Simulation summary

LuSc3Ga2Al2O12 [R3], +2.4% uniaxial strain along [0001], other dimensions held; r2SCANh (remark: doubtful: it includes the strain energy of another functional's geometry); E(ε) − E(0) 14.76 meV/atom